At the r2SCAN+rVV10 level, a C atom (in C9H17N2Zr; bonded to H, 2 C and Zr; one of 5 alike) of the adsorbed product of the step O-H* + ZrCp(NMe2)3 → O-Zr(C5H5)(NMe2)2* + HNMe2 on hydroxylated α-Al2O3 (0001) facet with bridge-bonded OH at a surface concentration of 15.3/nm² (coverage 0.73 per nm²) (remark: the product may have lower forms) shows a length of the C–H bond of 1.08 Å, a d(C–C) of 1.41 Å, a length of the C–Zr bond of 2.58 Å and a perpendicular height above the outermost heavy atom of the adsorbate-free substrate of 3.0 Å.
According to r2SCAN+rVV10, a substrate-free film of 2 cation layers cut parallel to (0001) from a wurtzite-type GaN crystal (P63mc) (2×2 cell, with 3 × (F⁻ added on the positive face and H⁺ added on the negative face) per 35 Å² cell) (remark: not checked against measurements) has an average bond length of 3-fold coordinated N at the negative polar surface of 1.88 Å, a mean QTAIM charge of N coordinated by 3 cations at the negative-polarization surface of -1.61 e, a mean length of the bonds from NH to its 3 coordinating metal ions at the negative polar termination of 1.96 Å and an average QTAIM charge of NH with 3 cation neighbors at the surface with negative polarization charge of -1.10 e.
At the ωB97M-V/C-PCM//B3LYP-D4 level, the cleavage of the Ge–H bond in the Ge(SiH3)2F–H cluster model of SiGe by HF2⁻ in aqueous solution (3 further explicit waters, etchant at 1 mol/L, direct path with no adduct) (remark: this method missed its lab check) shows a ΔGRC relative to isolated reactants (T = 25 °C) of 14.1 kJ mol⁻¹, a Gibbs energy of the transition state relative to the separated reactants (2 Ge-F bonds form, Ge-H breaks and H transfer, 25 °C) of 123.1 kJ/mol and a relative Gibbs energy of the post-reaction complex (25 °C, separated reactants as zero) of -10.3 kJ mol⁻¹.
According to optB88-vdW//rev-vdW-DF2, the reaction Nb(cyclo[CCHCHCHCH])(Cp)* → Nb(Cp)* + cyclo[CCHCHCHCH]* on Si-terminated NbSi2(10-12) (remark: this method puts whole depositions too far uphill; the surface itself rearranges) has a surface reaction energy ΔE, each adsorbate in its own cell of -0.70 eV.
According to PBEsol, the band of the wag of PH2 bonded to Si (one mode per cell) at the reacting site after the step PH3(g) → PH2* + H* (at two neighbouring top atoms (bare Si and bare Si)) on otherwise H-passivated (111) surface of Si (1.2 nm² cell) (remark: not checked against measurements; the product may have lower forms) has an infrared intensity per cell for polarization perpendicular to the surface of 0.1 km/mol.
According to HSE06, Fe on Si's site in α-Si3N4 (space group P31c) (on the 6c site with 4 N neighbours at a mean 1.74 Å) (remark: this method missed its lab check on levels) has an E_ZPL (hole capture, initial charge -2) of 3.98 eV, a relaxation energy for hole capture in charge state -2 of 0.64 eV, a ⟨ħω⟩ (h⁺ capture, initial q = -2) of 110 meV, a lower bound on the HR factor for hole capture at charge -2 of 5.8, a classical activation barrier to radiationless hole capture at a centre of charge -2 of 4.38 eV and a luminescence peak if a centre of charge -2 captures a hole radiatively of 3.34 eV.
At the RPBE//rev-vdW-DF2 level, dissociation of adsorbed Cl2 into 2 Cl adatoms on the Si-terminated CoSi2(111) surface (remark: no saddle, as the path falls straight to the products; a reactant or product has no intact minimum) shows a peak energy of the proposed reaction pathway with respect to the gaseous reactant of 0.11 eV.
At the optB86b-vdW on r2SCAN geometries level, substitutional Ni (NiTa) in elemental tantalum (Ta) (space group Im-3m, #229) (remark: not checked against measurements) shows a heat of solution of Ni from bulk nickel of 0.06 eV.
At the r2SCAN+rVV10 on rescaled PBEsol geometries level, atomic Se_ads on the (111) face of copper (Cu) (space group Fm-3m, #225) (unreconstructed, with the B step (close-packed, with a triangular microfacet), on the vicinal (332) surface with terraces 11.7 Å wide, one Se per 7.6 Å of step, with Se in the terrace's middle, in an hcp hollow, bonded to 3 Cu of the terrace) (remark: not checked against measurements) shows a ΔE vs. lowest-energy terrace site of 0.01 eV.
According to ωB97M-V//ωB97X-D3(BJ), cleavage of free ZnH(SiH3)⁺ into ZnH and SiH3 with the charge remaining on ZnH (remark: not checked against measurements) has an energy change on dissociation at 0 K of 1.72 eV.
According to PBE0-D3(BJ)/SMD//B3LYP-D4 with no outer waters and a literature proton hydration energy, the aqueous equilibrium [Cu(NH3)3(H2O)2]²⁺ ⇌ [Cu(NH3)3(OH)]⁺ + H2O + H⁺ (remark: the same calculation in ωB97M-V/SMD missed its lab check; the method's mean absolute error on like measurements is 4.1 log units) has an acid ionization constant (pK_a) at 25 °C of 9.0.
At the RPBE on rescaled r2SCAN geometries level, an unsupported (100) film with a thickness of 0.61 nm, made of scandium trialuminide (Al3Sc) (space group Pm-3m, #221) (3 atomic layers, both faces Al-terminated, with 6 F atoms/nm² adsorbed in an ordered layer on the top face, 300 K, current along [011]) (remark: not checked against measurements) shows a width-normalised Sharvin conductance GSh/W of 5.00 G₀/nm, a ballistic conductance per unit cross-sectional area of 0.625 ×10¹⁵ S/m², a bulk-normalized ballistic conductance per area of 1.11, a (σ/τ)/(σ/τ)_bulk at equal constant τ of 0.916 and a ballistic conductance relative to the clean film along the same crystal direction of 0.874.
According to scalar-relativistic r2SCAN, a pair of neutral Ba and La atoms in vacuum (lowest electronic state found) has a HOMO eigenvalue at an interatomic distance of 2.4 Å of -2.37 eV, a HOMO eigenvalue at an interatomic distance of 2.6 Å of -2.42 eV and a HOMO eigenvalue at an interatomic distance of 2.8 Å of -2.34 eV.
According to ωB97M-V/SMD//B3LYP-D4, aqueous-phase oxidation of SiF3-H at the Si-H bond by the HO2⁻ anion (3 further explicit waters, etchant at 1 mol/L, multistep oxidation) (remark: this method missed its lab check; probably too high, as this functional overestimates saddles with a long O-O bond) has an electronic energy of the second transition state relative to the separated reactants (H-O forms, Si-H breaks and O-O breaks) of -29.4 kJ/mol.
At the LAK on r2SCAN geometries level, an O atom (bonded to 2 In, 1 Ga and 1 Zn; 3.16 Å from the defect) at interstitial H (charge +1; as a hydroxyl; nearest metals Zn at 2.4 Å, In at 2.6 Å, Ga at 2.7 Å, In at 3.1 Å and In at 3.1 Å) in amorphous In-Ga-Zn oxide (In:Ga:Zn = 3:1:1) (remark: such values missed their lab check; a learned potential made the glass) shows a nuclear quadrupole coupling constant C_Q of ¹⁷O of -2.40 MHz.
At the transition-state theory with Eckart tunneling on ωB97M-V//ωB97X-D3(BJ) level, the gas-phase reaction between RuO4 and H2 yielding the addition product RuO2(OH)2 (remark: not checked against measurements; may be far slower at low pressure) shows a common logarithm of the limiting high-pressure reaction probability per collision at 100 °C of -10.6, a common logarithm of the limiting high-pressure reaction probability per collision at 200 °C of -9.0, a common logarithm of the limiting high-pressure reaction probability per collision at 300 °C of -8.0 and a common logarithm of the limiting high-pressure reaction probability per collision at 400 °C of -7.2.
According to HSE06 (relaxed in HSE06), oxygen vacancy in amorphous Ga–Zn–O (Ga:Zn = 2:1) (168-atom sample no. 8, Fermi level at the conduction band minimum, against ½O2) (remark: a learned potential made the glass; not checked against measurements; corrected for the glass's own relaxation) has a formation energy E^f[X^q] of the lowest-energy site, q = +2 of 3.61 eV.
At the LDA level, rutile TiO2 with 2 Sn for Ti in 8 formula units (one quasi-random cell, stress-free, space group P1, the ideal rutile cell's axes a ≤ b) (remark: not checked against measurements; functionals disagree on how polar it is; undoped rutile TiO2 comes out much too soft; includes local shifts around the defects) shows a site-averaged Ti polar displacement δa of 0.001 Å, an average b-axis polar displacement of titanium atoms of 0.030 Å and an average polar shift of Ti in the c direction of 0.013 Å.
At the r2SCAN+rVV10 level, Hf(NMe2)4 adsorbed on amorphous HfO2 with 6.7 OH per nm² (coverage 0.84 per nm², reacted: HfC8H25N4 (with H from the surface, on Hf and O)) (remark: not checked against measurements; one small patch, and a learned potential made the glass; other products may be lower) shows a ΔE_ads, reactive, from the gas phase (exothermic < 0) of -3.05 eV.
According to r2SCAN, interstitially incorporated Mg in amorphous LaAlO3 (charge +2, mean over cells) (remark: a learned potential made the glass) has a Bader charge of Mg in the initial-state minimum before the hop of 1.75 e, a total spin magnetic moment at the initial NEB endpoint of 0 μ_B, a NN distance of Mg (initial state, IS, of the migration path) of 1.94 Å and a strain energy of the glass in the initial state of migration of 3.74 eV.
At the harmonic transition-state theory on optB88-vdW//rev-vdW-DF2 level, the breakup of adsorbed BOC(CF3)(CHC(CF3)(O)) into surface-bound hfac and one B adatom on the rhodium (211) surface (hfac: hexafluoroacetylacetonate) (remark: the same calculation in rev-vdW-DF2 missed its lab check on barriers; the barrier may be too low, as DFT didn't follow the whole path) shows a lg(k_fwd/s⁻¹) at 200 °C of -1.7, a lg(k_fwd/s⁻¹) at 300 °C of 1.0, a lg(k_fwd/s⁻¹) at 400 °C of 2.9 and a log10 of the site-normalized backward rate constant in s⁻¹ at unit coverages, 300 °C of 6.1.
At the r2SCAN+rVV10 level, the reaction Si-O + NH3 → Si-NH2 + H-O of one molecule with one Si-O bond in x = 1.75 composition of a-SiOₓ modeled by Si40O70 (at one 1.63 Å bond picked as typical, with the attacked Si bonded to 3 O and 1 Si, and the leaving O to 2 Si at an angle of 147° to the bond, with the molecule beside it, before it reacts) (remark: the glass is a bond-switching model; other bonds change too) shows a Si–O distance (attacked atom to leaving atom) of 1.63 Å, a distance between the attacked Si and the N of the molecule of 3.88 Å, a distance between the N of the molecule and the transferred H of 1.03 Å and an internuclear distance r from the migrating H to the leaving-group O of 3.16 Å.
According to PBEsol + Boltzmann transport with a constant mean free path, the La-Mg compound LaMg3 (space group Fm-3m, #225) (r2SCAN structure) (remark: the same calculation in r2SCAN missed its lab check) has a 295 K Hall concentration (unsigned, from the mean Hall coefficient) of 3.20 ×10²² cm⁻³ and a Hall mobility per nm of mean free path at 295 K of 1.16 cm2/V·s.
At the r2SCAN ΔSCF on r2SCAN+rVV10 geometries level, a C atom (bonded to 3 H and Si; one of 3 alike) of intact adsorbed SiMe3F on bare NiAl(110) (coverage 1.08 per nm²) (remark: not checked against measurements; the hole is probably overscreened in this small cell) shows a core-level C 1s binding-energy shift (relative to C bonded to 3 H and Si in gaseous SiMe3F, after adding the adsorbate-free surface's work function) of -0.42 eV and a final-state (screening) part of the C 1s shift (relative to C bonded to 3 H and Si in gaseous SiMe3F, after adding the adsorbate-free surface's work function) of -1.55 eV.